Compound	Symmetry	Case	Method	γ_surf [J m⁻²]
Al2GeSe	I-42d	(001)-oriented surface, terminated by half a plane of Al over GeSe	r2SCAN	0.96
NbO2	I41/amd	(101) surface, ending in O over NbO	r2SCAN	0.94
Zn2PdY	Cmcm	(021)-oriented surface, terminated by Y over Zn	r2SCAN	1.39
La3Nb2N5Se2	I4/mmm	(110) surface, ending in half a plane of N over La3Nb2NSe2	r2SCAN	0.92
NiGdP	P63/mmc	(0001)-oriented surface, terminated by half a plane of Gd over NiP, pattern: 1 of 2 that end so	r2SCAN	1.82
SnPdLa	Pnma	(100)-oriented surface, terminated by La over Sn	r2SCAN	1.06
AgIn5Te8	P-42m	(101) surface, ending in 2 Te over 2 In	r²SCAN+rVV10	0.50
defect spinel Ti3Zn2O8	-	(210)-oriented surface, terminated by O (out of TiO) over O, Zn, TiO3, Ti (out of TiO) and 3 O	r2SCAN	1.11
Ru2CeB2	Fddd	(010)-oriented surface, terminated by B over CeRu2	r2SCAN	2.09
NbCoO4	C2/m	(010)-oriented surface, terminated by NbCoO4 over NbCoO4	r²SCAN+U	1.29
rhombohedral tetraaluminium tricarbide	-	(0001)-oriented surface, terminated by Al over C	r2SCAN	1.22
WNi6Ga	P4/mmm	(101) surface, ending in half a plane of NiGa over 2 Ni	r2SCAN	2.59
Sr2CeO4	Pbam	(110) surface, ending in Sr over O	r2SCAN	1.06
NiCaGe	P4/nmm	(101)-oriented surface, terminated by Ge over Ni	r2SCAN	1.10
InMg2CuS4	I-42m	(101)-oriented surface, terminated by half a plane of Cu over S	r2SCAN	0.67
MgTe	P42/mnm	(110) surface, ending in half a plane of Mg2Te2 over Mg	r²SCAN+rVV10	0.45